1. monoclinic Ba3CaSb2O9 (No. 15), (010) surface plane, outermost layer Ba2O2 (out of Ba2Sb2O2), subsurface 2 O, 2 Sb (out of Ba2Sb2O2) and 4 O: r²SCAN shift of the outer O atoms toward the vacuum, relative to the slab midplane 0.03 Å, shift of the outer Ba atoms toward the vacuum, relative to the slab midplane -0.24 Å